{"formula": "Be₃ZnO₄ (beryllium zinc oxide)", "sg": "Amm2", "case": "(110) surface plane, 6.4 Å thick", "xc": "SevenNet-0 (machine-learned potential)", "specific surface energy [J m-2]": 1.0}
{"formula": "In₅PAs₂Sb₂", "sg": "R3m", "case": "(11-20) surface plane, 6.7 Å thick", "xc": "PET-MAD-S 1.6 (machine-learned potential)", "specific surface energy [J m-2]": 0.6}
{"formula": "InGaAlP₃ (indium gallium aluminum phosphide)", "sg": "P3m1", "case": "(11-20) surface plane, 6.0 Å thick", "xc": "WC", "remark": "doubtful: it includes the strain energy of another functional's geometry", "specific surface energy [J m-2]": 0.8}
{"formula": "W₂MoSi₆ (tungsten molybdenum silicide)", "sg": "C2/m", "case": "(100) surface plane, 11.8 Å thick", "xc": "PET-MAD-S 1.6 (machine-learned potential)", "specific surface energy [J m-2]": 2.2}
{"formula": "Ti₄Al₂CN", "sg": "P-3m1", "case": "(10-10) surface plane, 13.0 Å thick", "xc": "DFT (PBEsol)", "specific surface energy [J m-2]": 2.8}
{"formula": "ThCr2Si2-type SrCo₂P₂", "sg": "I4/mmm", "case": "(101) surface plane, 10.6 Å thick", "xc": "DFT (PBE)", "remark": "doubtful: it includes the strain energy of another functional's geometry", "specific surface energy [J m-2]": 1.1}
{"formula": "SiO₂", "sg": "I-4", "case": "(110) surface plane, 18.8 Å thick", "xc": "DFT (PBE)", "specific surface energy [J m-2]": 1.6, "experiment": "SiO2 (phase not stated): mean surface energy = 0.287 J/m²"}
{"formula": "TaAs₂ (tantalum arsenide)", "sg": "C2/m", "case": "(100) surface plane, 12.2 Å thick", "xc": "DFT (PBEsol)", "specific surface energy [J m-2]": 1.7}
{"formula": "NaCaLaI₆ (sodium calcium lanthanum iodide)", "sg": "P312", "case": "(11-20) surface plane, 7.9 Å thick", "xc": "PET-OMat-S+D3(BJ) (machine-learned potential)", "specific surface energy [J m-2]": 0.3}
{"formula": "ScGaO₃ (scandium gallium oxide)", "sg": "Pnma", "case": "(100) surface plane, 5.4 Å thick", "xc": "CHGNet 0.3.0 (machine-learned potential)", "specific surface energy [J m-2]": 0.9}
{"formula": "NaLiCl₂ (sodium lithium chloride)", "sg": "R-3m", "case": "(11-20) surface plane, 7.5 Å thick", "xc": "DFT (PBEsol)", "specific surface energy [J m-2]": 0.3}
{"formula": "PdSe2", "sg": "Pa-3", "case": "(100) surface, 15.8 Å film", "xc": "DFT (PBEsol)", "specific surface energy [J m-2]": 0.4}
{"formula": "hexagonal Ag₂O", "sg": "P-3m1", "case": "(11-20) surface plane, 7.7 Å thick", "xc": "MACE-MPA-0 (machine-learned potential)", "specific surface energy [J m-2]": 0.8}
{"formula": "BaCu₂Ga intermetallic", "sg": "R-3m", "case": "(11-20) surface plane, 8.7 Å thick", "xc": "DFT (PBE)", "specific surface energy [J m-2]": 0.7}
{"formula": "TaMn intermetallic", "sg": "Cmmm", "case": "(100) surface plane, 11.1 Å thick", "xc": "PW91", "remark": "doubtful: it includes the strain energy of another functional's geometry", "specific surface energy [J m-2]": 2.3}
{"formula": "Sr₂ZrTiO₆ (strontium zirconium titanium oxide)", "sg": "I4/m", "case": "(100) surface plane, 8.4 Å thick", "xc": "DFT (PBE)", "remark": "doubtful: it includes the strain energy of another functional's geometry", "specific surface energy [J m-2]": 1.0}
{"formula": "GaAlNP", "sg": "R3m", "case": "(11-20) surface plane, 5.1 Å thick", "xc": "PET-MAD-S 1.6 (machine-learned potential)", "specific surface energy [J m-2]": 0.8}
{"formula": "cotunnite-type CaH₂", "case": "(010) surface plane, 8.8 Å thick", "xc": "DFT-LDA", "remark": "doubtful: it includes the strain energy of another functional's geometry", "specific surface energy [J m-2]": 0.9}
{"formula": "CsKMnH6", "sg": "F-43m", "case": "(110) surface, 6.0 Å film", "xc": "MACE-MPA-0 (machine-learned potential)", "specific surface energy [J m-2]": 0.2}
{"formula": "KMgBi", "sg": "P4/nmm", "case": "(100) surface, 12.2 Å film", "xc": "r2SCAN meta-GGA", "specific surface energy [J m-2]": 0.4}
{"formula": "TiMo", "sg": "Cmmm", "case": "(100) surface, 11.1 Å film", "xc": "DFT (PBE)", "specific surface energy [J m-2]": 2.4}
{"formula": "MnP-type PtGe", "sg": "Pnma", "case": "(010) surface plane, 7.4 Å thick", "xc": "DFT (PBEsol)", "specific surface energy [J m-2]": 1.4}
{"formula": "rock-salt SrO", "sg": "Fm-3m", "case": "(110) surface plane, 5.4 Å thick", "xc": "DFT (PBE)", "remark": "doubtful: it includes the strain energy of another functional's geometry", "specific surface energy [J m-2]": 1.3}
{"formula": "AgReO4", "sg": "I41/a", "case": "(001) surface, 5.8 Å film", "xc": "SevenNet-0+D3(BJ) (machine-learned potential)", "specific surface energy [J m-2]": 0.4}
{"formula": "LiMgPdHg intermetallic", "sg": "F-43m", "case": "(110) surface plane, 4.6 Å thick", "xc": "DFT (PBE)", "specific surface energy [J m-2]": 0.7}
{"formula": "rock-salt AgCl", "sg": "Fm-3m", "case": "(001) surface plane, 16.9 Å thick", "xc": "r2SCAN meta-GGA", "remark": "doubtful: it includes the strain energy of another functional's geometry", "specific surface energy [J m-2]": 0.2}
{"formula": "SnGe₄Se₂Te₃", "sg": "Cm", "case": "(010) surface plane, 6.2 Å thick", "xc": "PET-MAD-S 1.6 (machine-learned potential)", "specific surface energy [J m-2]": 0.4}
{"formula": "GeSiN2O", "sg": "P21", "case": "(100) surface, 14.4 Å film", "xc": "PBE+D3(BJ)", "remark": "doubtful: it includes the strain energy of another functional's geometry", "specific surface energy [J m-2]": 1.9}
{"formula": "Ru₂PSb", "sg": "Pmn2₁", "case": "(010) surface plane, 19.4 Å thick", "xc": "r2SCAN+SOC", "remark": "doubtful: it includes the strain energy of another functional's geometry", "specific surface energy [J m-2]": 1.5}
{"formula": "CoCu intermetallic", "sg": "C2/m", "case": "(100) surface plane, 4.1 Å thick", "xc": "PET-OMat-S (machine-learned potential)", "specific surface energy [J m-2]": 1.6}
{"formula": "LuGa₃ intermetallic", "sg": "Pm-3m", "case": "(111) surface plane, 7.2 Å thick", "xc": "WC", "remark": "doubtful: it includes the strain energy of another functional's geometry", "specific surface energy [J m-2]": 1.1}
{"formula": "D0a MoNi₃", "case": "(100) surface plane, 4.1 Å thick", "xc": "DFT (PBE)", "remark": "doubtful: it includes the strain energy of another functional's geometry", "specific surface energy [J m-2]": 2.2}